Computed values

harmonic transition-state theory on rev-vdW-DF2 run on the reaction C2H5* → CH3CH* + H* on Ni/Si-terminated NiSi(010) (axes b < a < c) (remark: this method missed its lab check on barriers) finished: log10 of the forward rate constant in s⁻¹ at 200 °C = 0.7, log10 of the forward rate constant in s⁻¹ at 300 °C = 2.9, log10 of the forward rate constant in s⁻¹ at 400 °C = 4.5, log10 k_b (s⁻¹ per site, unit coverages) at 300 °C = 2.0
ωB97M-V//ωB97X-D3(BJ) run on gas-phase dissociative ionization e⁻ + Ru(EtCp)(dmpd) → Ru(dmpd) + EtCp⁺ + 2 e⁻, dmpd: 2,4-dimethylpentadienyl (remark: not checked against measurements; a ground state's spin is unsure) finished: thermochemical threshold E_th(0 K) = 13.31 eV
LAK on r2SCAN geometries run on InGaZnO₄ in the R3m structure with 25% Nb occupancy of the Ga positions (dopant density 3.1×10²¹ cm⁻³), crystal with separate Ga and Zn layers, neutral dopants in a periodic supercell, undoped r2SCAN lattice parameters, C_s site symmetry, without SOC (remark: not checked against measurements; another form is close in energy, and other methods may prefer it; dopant states pin the Fermi level, so the carrier count is an estimate) finished: mean energy of the second-lowest majority-spin Nb d level in the conduction band (above the valence band edge) = 3.83 eV, bottom of the second-lowest majority-spin Nb d level in the conduction band (above the valence band edge) = 3.46 eV, top of the second-lowest majority-spin Nb d level in the conduction band (above the valence band edge) = 4.03 eV, filling of the second-lowest majority-spin Nb d level in the conduction band = 34 %, share on Nb of the second-lowest majority-spin Nb d level in the conduction band = 62 %
optB88-vdW//rev-vdW-DF2 run on elementary step CH₃I* → CH₃* + I* on Si-terminated MoSi₂(101̄1) (hexagonal phase) (remark: not checked against measurements; the surface itself rearranges) finished: reaction energy for separately adsorbed reactants and products = -1.68 eV
DD-r2SCAN + one-dimensional multiphonon theory with HSE06 coupling run on β-silicon nitride [P6₃/m], Ag substitutional on Si, N↑ − N↓ equivalent to 4 μB at q = +1 and 3 μB at q = 0 (remark: the spin is unsure; from an extrapolated curve; such values missed their lab check badly, and real capture can be far faster) finished: direct non-radiative multiphonon capture cross-section for holes at 300 K, defect initially in charge state 0 = 1.9e-15 cm²
r2SCAN ΔSCF on r2SCAN+rVV10 geometries run on bare Ru(0001), Cl atom (bonded to B, and to Ru of the surface; one of 3 alike) of intact adsorbed BCl3, coverage 0.99 per nm² (remark: its lab check passed, but had no case like this; at best metastable, as a reacted form is lower) finished: Cl 2p3/2 core-level binding energy relative to E_F (calibrated against one experimental peak) = 199.29 eV
ωB97M-V//ωB97X-D3(BJ) run on unimolecular gas-phase decomposition of ZrCl₃(OAc) to ZrCl₃ + OAc (remark: not checked against measurements) finished: bond dissociation energy at 0 K = 5.36 eV
HSE06 ΔSCF on r2SCAN geometries run on In-Ga-Zn oxide (amorphous, 1:1:4 metal atomic ratio), Zn atom (neighbours O at 1.96, 1.97 and 2.08 Å; H at 1.65 Å; nearest metal Zn at 2.87 Å; 1.65 Å from the defect) at interstitial H (charge -1; as H on metal; nearest metals Zn at 1.7 Å, In at 2.0 Å, Zn at 2.4 Å, Zn at 3.1 Å and Ga at 3.3 Å) (remark: not checked against measurements; a learned potential made the glass; usually not the lowest form at this charge; without the cell's charged background, about 0.2 eV higher per unit of positive charge) finished: ΔBE(Zn 2p) relative to the Zn mean in the defect-free film = 0.20 eV